Calculated properties

* MoGeSi (Cmcm), (001) surface, 11.6 Å film: DFT-PBE theoretical band gap 0.00 eV
* SnGeSb2 (110) (I-42d, tetragonal), 11.5 Å thick: DFT (LDA) theoretical band gap 0.00 eV